r²SCAN+U predicts that a neutral Va_Ti center in triclinic TiAl3O6 in P1 (Ti-rich) has a formation energy of 3.71 eV. Experiment gives Cu3As (hexagonal) a density of 8 g/cm³. r²SCAN+rVV10 predicts that hexagonal Cu3As in P6_3cm has a mass per unit volume of 8.38 g/cm3, a decomposition energy (negative if stable) of 63 meV atom⁻¹, an atomisation energy per atom of 3.80 eV/atom and a density of states at the Fermi level of 0.20 per eV per atom. DFT (r2SCAN) gives the (101) surface of Cu2BeSiTe4 in I-42m a γ_surf of 0.39 J m-2. DFT (r2SCAN) predicts that CaSc4O6 in Cmcm has a bulk modulus K of 162 GPa. DFT-PBEsol predicts that tetragonal TaHf4N4H(1 3 0) in I4/m has a vacuum work function of 2.81 eV. hybrid DFT (HSE06) gives scheelite-type LuAsO4 a theoretical bandgap energy of 5.82 eV. r²SCAN+rVV10 predicts that monoclinic Cd12Hg5GeSe6S12 in Cm (no spin) has a formation energy from the elements of -0.56 eV/atom. r²SCAN+rVV10 gives a neutral Va_Te center in rhombohedral Zn4Mg4As2Te3Se2 in R3m (Te-rich) a formation energy of 3.56 eV.